DFT results

DFT-r2SCAN predicts that zircon-type thulium orthovanadate has a B$_{0}$ of 153 GPa.
DFT-r2SCAN gives Y$_{4}$Ir$_{7}$Si$_{6}$ in Im-3m an average Bader volume per Y atom of 13.1 Å3, an average Bader volume per Ir atom of 20.8 Å3 and an average Bader volume per Si atom of 14.0 Å3.
r2SCAN+rVV10 gives K$_{3}$ZnCl$_{5}$ in I4/mcm a formation enthalpy of -2.04 eV/atom.
r2SCAN+rVV10 predicts that TlCu$_{2}$ZrCl$_{8}$ in P-1 has an effective electron mass along a direction 11° from [010] of 5.3 mₑ, a conduction-band effective mass at 18° from [10−1] of 9.8 mₑ and a conduction-band effective mass at 17° from [1−11] of 20 mₑ.